Computed values

Within DFT-r2SCAN, a (001)-oriented orthorhombic Al2 Co1 Y1 surface (Cmcm, No. 63) (top layer Al, then YCo) is found to have an electron work function of 4.05 eV.

Within DFT-r2SCAN, a (010)-oriented orthorhombic La1 Pt1 Si2 surface (Cmcm, No. 63) (top layer La, then Si) is found to have an electron work function of 2.13 eV.

Within DFT-r2SCAN, a (001)-oriented orthorhombic O1 Ti4 surface (Pmmm, No. 47) (top layer Ti2O, then 2 Ti) is found to have an electron work function of 2.97 eV.

a (100)-oriented anti-Th3P4-type Tb4Bi3 surface (top layer half a layer of Bi, then 2 Tb) was studied in r2SCAN+rVV10, where its electron work function equals 3.52 eV.

a (100)-oriented L12 Cu3Zn surface (top layer CuZn, then 2 Cu) was studied in DFT-r2SCAN, where its electron work function equals 4.33 eV.

Within DFT-r2SCAN, a (100)-oriented orthorhombic Mn1 P1 Ta1 surface (Pnma, No. 62) (top layer Mn, then P) is found to have an electron work function of 3.77 eV.

a (101)-oriented tetragonal Ba3 Lu2 O7 surface (I4/mmm, No. 139) (top layer half a layer of Ba, then O) was studied in DFT-r2SCAN, where its electron work function equals 3.74 eV.

Within DFT-r2SCAN, a (10-10)-oriented hexagonal As1 P2 Sb1 Zr4 surface (P-6m2, No. 187) (top layer Sb (out of Zr2Sb), then 2 Zr (out of Zr2As) and 2 P) is found to have an electron work function of 4.20 eV.

Within DFT-r2SCAN, a (20-21)-oriented hexagonal Ge4 La1 Rh6 surface (P-6m2, No. 187) (top layer RhGe, then Rh) is found to have an electron work function of 4.40 eV.

Within DFT-r2SCAN, a (100)-oriented cubic Fe3 Mg1 O12 Sr4 surface (Im-3m, No. 229) (top layer O, then Sr4O2) is found to have an electron work function of 3.60 eV.

a (103)-oriented tetragonal Au2 Si2 Tb1 surface (I4/mmm, No. 139) (top layer Au, then Si) was studied in DFT-r2SCAN, where its electron work function equals 4.44 eV.

Within DFT-r2SCAN, a (001)-oriented orthorhombic Mn1 O8 Sb2 Sn1 surface (Cmmm, No. 65) (top layer MnO2, then SbO2) is found to have an electron work function of 4.94 eV.

Within DFT-r2SCAN, a (001)-oriented orthorhombic O1 Sc4 surface (Cmce, No. 64) (top layer Sc, then 2 Sc) is found to have an electron work function of 3.76 eV.

Within DFT-r2SCAN, a (001)-oriented triclinic Co1 Mg2 Y1 surface (P-1, No. 2) (top layer Mg, then Mg and Y) is found to have an electron work function of 3.76 eV.

Within DFT-r2SCAN, a (100)-oriented tetragonal In8 Ir1 Sr2 surface (P4/mmm, No. 123) (top layer Sr2IrIn3, then 5 In) is found to have an electron work function of 3.09 eV.

Within DFT-r2SCAN, the (101) surface of ZnIn4Ga (I422) (ending in half a plane of In over Ga) is found to have an electron work function of 4.13 eV.